formula, space group, system, functional, remark, result
Os₂Al₃, "I4/mmm, no. 139", "unsupported (110) film with a thickness of 1.1 nm, made, 5-atomic-layer film with current flowing along [11̄0] at 300 K", PBEsol + non-self-consistent spin-orbit coupling on rescaled r2SCAN geometries, not checked against measurements, ballistic Landauer conductance per width 7.12 G₀/nm; Sharvin conductance per unit area 0.503 ×10¹⁵ S/m²; ballistic conductance per unit area relative to bulk 0.907; CRTA conductivity divided by the bulk value at identical τ 0.478
aqueous cleavage of the Si-P bond of Si(OH)3-PH2 (a cluster model of phosphorus-doped silicon) by HF, -, "3 extra explicit H2O, [etchant] = 1 M, associative pathway", DLPNO-CCSD(T)/CBS//B3LYP-D4 plus ωB97M-V/SMD solvation, this method missed its lab check; the change with temperature is unreliable, base-10 logarithm of the per-bond Eyring rate in s⁻¹ at 80 °C and an etchant concentration of 1 mol L⁻¹ 0.7
AlN(0001) with its top Al layer fully capped by OH and H₂O in a 3:1 ratio, -, "surface O atom (bonded to H and Al, and to Hf of the adsorbate; donating an H bond to O; 0.1 Å above the adsorbate-free surface's top heavy atom) beside intact adsorbed Hf(NMe2)4, surface concentration Γ = 1.00 nm⁻²", HSE06 ΔSCF on r2SCAN+rVV10 geometries, "its lab check passed, but had no case like this; the slab has an unscreened polarization field; the surface is metastable, as it has a lower form; the slab's own field lowers the top's lines by roughly 0.55 eV against the substrate's; at best metastable, as a reacted form is lower", BE(O 1s) relative to E_vac of the surface prior to adsorption (single-line experimental calibration) 536.14 eV
Si(111) surface with each topmost Si atom bonded to one H atom, -, "etch step (*Si)GeH(OH)2 + H(g) → *Si• + GeH2(OH)2(g) (H• breaking the last Ge-Si back bond, from the Ge side), simulation cell of 1.15 nm²", RPBE//r2SCAN+rVV10, "r2SCAN+rVV10 missed its lab check on barriers; for an etchant aimed at that atom, though a free one may go elsewhere; no saddle was found; semilocal DFT tends to lower or remove radicals' barriers", "maximum energy increase from any state to any later state along the reaction path, counting desorption 0.00 eV"